Q: What does PBE+U give for V3ZnO6 (space group Cmmm, no. 65)?
A: The highest spin magnetic moment among all atomic sites is 2.280 μ_B.

Q: What does PBEsol give for Li2TaNbO6 (space group Amm2, no. 38) (at 10 GPa)?
A: The lowest q = 0 optical phonon frequency ν_opt (minus sign if imaginary) is -93.54 1/cm, the average electronic part of the relative permittivity is 3.583 and the directionally averaged long-wavelength refractive index is 1.893.

Task: estimate the PET-OMat-S (machine-learned potential) result for InAlTe3 (space group P6_3/mmc, no. 194) (at 4 GPa).
Answer: volume 29.9 Å³ per atom

Q: What does PBEsol give for TiMo3N2 (space group Imm2, no. 44)?
A: The formation energy from the elements is -0.75 eV/atom.

Q: What does r2SCAN give for Pb2ScTaO6 (space group P4/mmm, no. 123) (at 2 GPa) (remark: doubtful)?
A: The direction-averaged hole mass mh (harmonic mean) is 0.511 m₀.

Q: What does PBEsol give for Li9P2N (space group R-3m, no. 166) (+3% equibiaxial strain in (10-10), other strain components zero)?
A: The calculated energy gap is 0.95 eV.

Task: estimate the LDA result for a sheet of Sc6SSe4Te4.
Answer: direction-averaged hole mass mh (harmonic mean) 0.260 m₀

Task: estimate the HSE06@PBE result for Pb2HfZrO6 (space group R3m, no. 160) (+2.4% biaxial strain parallel to (11-20)).
Answer: calculated smallest direct gap 4.439 eV